Computed values

Compound	Symmetry	System	Method	Remark	Result
NiAuSnSb (11-20)	P3m1	film thickness 10.3 Å	DFT-LDA	-	density of states within about 0.2 eV of the Fermi level 0.535 states/eV per atom
Ti4Ru5Sn	P4/mmm	(101) surface, 9.0 Å film	GGA-PBEsol	-	density of states within about 0.2 eV of the Fermi level 0.491 states/eV per atom
Ti3Ru2Pt	P4/mmm	(101) surface, 8.8 Å film	r²SCAN	-	density of states within about 0.2 eV of the Fermi level 0.660 states/eV per atom
LiSr2RuO6	I4/m	-	r²SCAN	-	density of states within about 0.2 eV of the Fermi level 0.371 states/eV per atom; spin polarisation near the Fermi level 93.85 %; largest spin moment on one atom 0.615 μB
WPt2	-	(010) film, about 8 Å thick, with Pd for the outermost Pt	MS0	-	density of states within about 0.2 eV of the Fermi level 0.907 states/eV per atom
Ag4ZnIn2	C2/m	(100) surface, 11.6 Å film	BEEF-vdW	doubtful	density of states within about 0.2 eV of the Fermi level 0.425 states/eV per atom
TbCuSb2 (101)	P4/nmm	film thickness 7.8 Å	GGA-PBEsol	-	density of states within about 0.2 eV of the Fermi level 2.008 states/eV per atom; spin polarisation near the Fermi level -84.51 %; largest spin moment on one atom 5.793 μB
Sc3Sn	Pm-3m	-	GGA-PBEsol	-	density of states within about 0.2 eV of the Fermi level 1.967 states/eV per atom; mean Fermi velocity 1.933 10⁵ m/s
Ba2Cu3O5	Immm	-	r²SCAN	-	density of states within about 0.2 eV of the Fermi level 0.287 states/eV per atom
Ta2RuCoSi2 (11-20)	R-3m	film thickness 5.9 Å	HISS+SOC	-	density of states within about 0.2 eV of the Fermi level 0.522 states/eV per atom
Mg4IrRh3	R-3m	-	r²SCAN	-	density of states within about 0.2 eV of the Fermi level 0.592 states/eV per atom
La3Ni2Ge2 (010)	Immm	film thickness 8.6 Å	r2SCAN+rVV10	-	density of states within about 0.2 eV of the Fermi level 0.731 states/eV per atom